{"compound": "In5Sn6", "space_group": "C2/m", "method": "r²SCAN", "formation energy from the elements [eV atom⁻¹]": 0.09}
{"compound": "Sn4Ge4TeSSe6", "space_group": "Pm", "method": "HSE06", "formation energy from the elements [eV atom⁻¹]": -0.25}
{"compound": "Mo3Al2C", "space_group": "P4132", "method": "r²SCAN", "formation energy from the elements [eV atom⁻¹]": -0.23}
{"compound": "TaNbNi", "space_group": "Fmmm", "method": "r²SCAN", "formation energy from the elements [eV atom⁻¹]": -0.21}
{"compound": "Ga2B3N3As2", "space_group": "Cm", "method": "r²SCAN+SOC", "remark": "doubtful: it includes the strain energy of another functional's geometry", "formation energy from the elements [eV atom⁻¹]": -0.10}
{"compound": "AsTe2", "space_group": "C2/m", "method": "PBEsol", "formation energy from the elements [eV atom⁻¹]": 0.05}
{"compound": "InPS3", "space_group": "Immm", "method": "LDA", "remark": "doubtful: it includes the strain energy of another functional's geometry", "formation energy from the elements [eV atom⁻¹]": -0.28}
{"compound": "ScRu2Bi", "space_group": "Fm-3m", "method": "LDA", "remark": "doubtful: it includes the strain energy of another functional's geometry", "formation energy from the elements [eV atom⁻¹]": -0.25}
{"compound": "K3In2Br5", "space_group": "I4/mmm", "method": "HSE06", "formation energy from the elements [eV atom⁻¹]": -1.46}
{"compound": "Fe4RhPd4", "space_group": "I4/mmm", "method": "HSE06", "remark": "doubtful: it includes the strain energy of another functional's geometry", "formation energy from the elements [eV atom⁻¹]": -0.30}
{"compound": "Pb3S2I2", "space_group": "C2/m", "method": "PET-OMat-S (machine-learned potential)", "formation energy from the elements [eV atom⁻¹]": -0.65}
{"compound": "Fe4Pt2Pd3", "space_group": "C2/m", "method": "PBEsol", "formation energy from the elements [eV atom⁻¹]": -0.10}
{"compound": "Ge8SSe7", "space_group": "Pm", "method": "HSE06", "remark": "doubtful: it includes the strain energy of another functional's geometry", "formation energy from the elements [eV atom⁻¹]": -0.20}
{"compound": "VWAl", "space_group": "P3m1", "method": "r²SCAN", "formation energy from the elements [eV atom⁻¹]": -0.19}
{"compound": "Tl2ZnSiTe4", "space_group": "I-42m", "method": "LDA", "remark": "doubtful: it includes the strain energy of another functional's geometry", "formation energy from the elements [eV atom⁻¹]": -0.18}
{"compound": "Sn2HfF8", "space_group": "C2/m", "system": "2D sheet, 1 layer", "method": "rVV10", "formation energy from the elements [eV atom⁻¹]": -3.01}